{"compound": "AgZnIn3", "space_group": "P21/m, no. 11", "method": "r²SCAN", "4d-projected local density of states at the Fermi level per eV per silver atom": 0.043, "3d-projected local density of states at the Fermi level per eV per zinc atom": 0.009, "5s-projected local density of states at the Fermi level per eV per indium atom": 0.097, "5p-projected local density of states at the Fermi level per eV per indium atom": 0.33}
{"compound": "Na3UTi2S6", "space_group": "C2/m, no. 12", "method": "r²SCAN", "closest Ti–S contact distance [Å]": 2.53, "closest U–S contact distance [Å]": 2.69, "closest Na–S contact distance [Å]": 2.77}
{"compound": "KVS2", "space_group": "C2/c, no. 15", "method": "r²SCAN+rVV10", "calculated smallest direct band-gap energy E_g,dir [eV]": 0.64}
{"compound": "TaV5Ru6", "space_group": "Cmmm", "method": "r²SCAN", "closest V–Ru contact distance [Å]": 2.59, "closest Ta–Ru contact distance [Å]": 2.65}
{"compound": "Ca3YPt8", "space_group": "R3m, no. 160", "method": "r²SCAN", "absorptive part of the interband relative permittivity at 3 eV": 12, "absorptive part of the interband relative permittivity at 5 eV": 5.4}
{"compound": "CsKPtSe2", "space_group": "Imm2", "method": "r²SCAN+rVV10", "unsigned quadrupole coupling constant (QCC) of K [MHz]": 2.11, "maximum potassium nuclear quadrupole resonance (NQR) frequency [MHz]": 1.18, "electric field gradient V_zz at Se [×10²¹ V/m²]": -23.6, "asymmetry parameter of the electric field gradient at Se": 0.43}
{"compound": "Ba2Sb2O2Se3", "space_group": "C2/m, no. 12", "method": "r²SCAN+rVV10", "unsigned quadrupole coupling constant (QCC) of Sb [MHz]": 313, "maximum antimony nuclear quadrupole resonance (NQR) frequency [MHz]": 93.9, "electric field gradient V_zz at O [×10²¹ V/m²]": 8.70, "asymmetry parameter of the electric field gradient at O": 0.07, "unsigned quadrupole coupling constant (QCC) of O [MHz]": 5.38, "maximum oxygen nuclear quadrupole resonance (NQR) frequency [MHz]": 1.61}
{"compound": "calcium orthostannate", "space_group": "Pbam, no. 55", "system": "119Sn Mössbauer spectrum", "method": "r²SCAN", "chemical isomer shift of tin relative to SnO2 or CaSnO3 [mm/s]": 0.27, "nuclear quadrupole splitting of Sn [mm/s]": 1.19, "electric field gradient V_zz at Sn [×10²¹ V/m²]": -13.1, "asymmetry parameter of the electric field gradient at Sn": 0.77}
{"compound": "Sc6Mg2CN", "space_group": "Fm-3m, no. 225", "method": "r²SCAN", "closest Sc–N contact distance [Å]": 2.27, "closest Sc–C contact distance [Å]": 2.29, "closest Sc–Mg contact distance [Å]": 3.23}
{"compound": "Ir2In3", "space_group": "Immm", "method": "r²SCAN", "per-atom electron population of the occupied Ir(5d) states": 8.1, "normalized first moment of the occupied Ir 5d projected density of states about E_F [eV]": -2.74, "per-atom electron population of the occupied In(5s) states": 1.0, "normalized first moment of the occupied In 5s projected density of states about E_F [eV]": -6.26, "per-atom electron population of the occupied In(5p) states": 2.0, "normalized first moment of the occupied In 5p projected density of states about E_F [eV]": -4.22}
{"compound": "SrRh6P4", "space_group": "P-6m2", "method": "r²SCAN", "calculated band-gap energy [eV]": 0.00}
{"compound": "BaFeGe2", "space_group": "C2/m", "method": "r²SCAN", "ρλ along the worst axis [×10⁻¹⁶ Ω m²]": 65.8}